crystal; system; method; remark; result
short-circuited TiN(111)/Pca2_1-ZrO₂(001)/TiN(111) heterostructure with each electrode terminated by its Ti plane; 8 cation planes thick, rock-salt TiN strained to fit the film, abrupt single-domain model, polarization counted from cubic fluorite, with 1/2 F added for each outermost cation at its top interface, at the top electrode; TASK on r2SCAN+rVV10 geometries; "the same calculation in r2SCAN+rVV10 missed its lab check; a band edge is near the Fermi level in r2SCAN+rVV10, so carriers may spill into the film; electrons in the film probably pin an interface's barrier; includes any change in the interface's bonding"; ΔΦ_B for electrons (P away from electrode − P toward electrode) -0.12 eV
zero-bias MIM junction of FE HfO₂(111) (Pca2_1) with Ru(0001) on both sides; 6 cation planes thick, hcp Ru strained to fit the film, abrupt single-domain model, polarization counted from cubic fluorite, with 1/2 O added and 1/2 H added for each outermost cation at its top interface, at the bottom electrode; PBEsol on r2SCAN+rVV10 geometries; "the same calculation in r2SCAN+rVV10 missed its lab check; includes any change in the interface's bonding"; ΔΦ_B for electrons (P away from electrode − P toward electrode) -0.17 eV
zero-bias MIM junction of FE Hf₀.₅Zr₀.₅O₂(001) (Pca2_1) with W(110) on both sides; 8 cation planes thick, ordered alloy, bcc W strained to fit the film, abrupt single-domain model, polarization counted from cubic fluorite, with Al in place of all the outermost cations and 1/2 O removed for each outermost cation at its top interface, at the top electrode; RPBE on r2SCAN+rVV10 geometries; "the same calculation in r2SCAN+rVV10 missed its lab check; includes any change in the interface's bonding"; ΔΦ_B for electrons (P away from electrode − P toward electrode) 0.74 eV
shorted Hf₀.₅Zr₀.₅O₂-based FeCAP (Pca21 phase, (111) orientation) with Rh(111) electrodes; 6 cation planes thick, ordered alloy, fcc Rh strained to fit the film, abrupt single-domain model, polarization counted from cubic fluorite, with 1 O removed for each outermost cation at its top interface, at the top electrode; LDA on r2SCAN+rVV10 geometries; "the same calculation in r2SCAN+rVV10 missed its lab check; includes any change in the interface's bonding"; ΔΦ_B for electrons (P away from electrode − P toward electrode) 0.26 eV
short-circuited TiN(111)/Pca2_1-HfO₂(001)/TiN(111) heterostructure with each electrode terminated by its Ti plane; 8 cation planes thick, rock-salt TiN strained to fit the film, abrupt single-domain model, polarization counted from cubic fluorite, with 1/2 O removed for each outermost cation at its top interface, at the bottom electrode; PBEsol on r2SCAN+rVV10 geometries; "the same calculation in r2SCAN+rVV10 missed its lab check; electrons in the film probably pin an interface's barrier; includes any change in the interface's bonding"; ΔΦ_B for electrons (P away from electrode − P toward electrode) -0.25 eV
zero-bias MIM junction of FE Hf₀.₅Zr₀.₅O₂(001) (Pca2_1) with Hf(0001) on both sides; 8 cation planes thick, ordered alloy, hcp Hf strained to fit the film, abrupt single-domain model, polarization counted from cubic fluorite; PBEsol on r2SCAN+rVV10 geometries; "the same calculation in r2SCAN+rVV10 missed its lab check; the electrode is strained by up to 5.1%; includes any change in the interface's bonding"; ΔΦ_B for electrons (P away from electrode − P toward electrode) -0.54 eV
ferroelectric orthorhombic (Pca2_1) ZrO₂(001) sandwiched between RuAl(110) electrodes under short-circuit conditions; 8 cation planes thick, CsCl-type RuAl strained to fit the film, abrupt single-domain model, polarization counted from cubic fluorite; RPBE on r2SCAN+rVV10 geometries; "the same calculation in r2SCAN+rVV10 missed its lab check; includes any change in the interface's bonding"; ΔΦ_B for electrons (P away from electrode − P toward electrode) -0.40 eV
zero-bias MIM junction of FE Hf₀.₅Zr₀.₅O₂(111) (Pca2_1) with Ru(0001) on both sides; 6 cation planes thick, ordered alloy, hcp Ru strained to fit the film, abrupt single-domain model, polarization counted from cubic fluorite, with In in place of all the outermost cations and 1/2 O removed for each outermost cation at its top interface, at the top electrode; r2SCAN+rVV10; "this method missed its lab check; includes any change in the interface's bonding"; "ΔΦ_B for electrons (P away from electrode − P toward electrode) -0.23 eV; λ_eff -0.030 angstrom"
short-circuited IrO₂(100)/Pca2_1-Hf₀.₅Zr₀.₅O₂(001)/IrO₂(100) heterostructure with each electrode terminated by its O plane; 8 cation planes thick, ordered alloy, rutile IrO2 strained to fit the film, abrupt single-domain model, polarization counted from cubic fluorite, with 1/2 N added for each outermost cation at its top interface, at the bottom electrode; PBEsol with a finer k-mesh on r2SCAN+rVV10 geometries; "the same calculation in r2SCAN+rVV10 missed its lab check; an electrode reconstructed; includes any change in the interface's bonding"; ΔΦ_B for electrons (P away from electrode − P toward electrode) 1.79 eV
(001)-oriented ferroelectric KNbO₃ film (P4mm) sandwiched between short-circuited ruthenium-terminated RuAl(001) electrodes; 16 cation planes thick, ending in NbO2 below and KO above, CsCl-type RuAl strained to fit the film, abrupt single-domain model, at the top electrode; LDA on r2SCAN+rVV10 geometries; "the same calculation in r2SCAN+rVV10 missed its lab check; the electrode is strained by up to 5.8%; sensitive to the k-mesh; carriers spilled into the film in r2SCAN+rVV10, so barriers and fields reflect a pinned band edge, not the interface; includes any change in the interface's bonding"; ΔΦ_B for electrons (P away from electrode − P toward electrode) 0.36 eV
a shorted capacitor of polar (Pca21) HfO2 (001) between W(110) electrodes; 8 cation planes thick, bcc W strained to fit the film, abrupt single-domain model, polarization counted from cubic fluorite, with 1/2 H added for each outermost cation at its top interface, at the bottom electrode; PBEsol with a finer k-mesh on r2SCAN+rVV10 geometries; "the same calculation in r2SCAN+rVV10 missed its lab check; includes any change in the interface's bonding"; ΔΦ_B for electrons (P away from electrode − P toward electrode) -0.42 eV
FE PbZr₀.₅Ti₀.₅O₃ (tetragonal, P4mm, (001) orientation) contacted on both sides by VN(001) electrodes shorted together; 17 cation planes thick, ending in (Zr,Ti)O2, ordered alloy, rock-salt VN strained to fit the film, abrupt single-domain model; spin-polarized r2SCAN+rVV10 on geometries relaxed without spin; "the same calculation in r2SCAN+rVV10 missed its lab check; sensitive to spin; carriers spilled into the film in r2SCAN+rVV10, so barriers and fields reflect a pinned band edge, not the interface; includes any change in the interface's bonding"; ΔΦ_B for electrons (P away from electrode − P toward electrode) 1.02 eV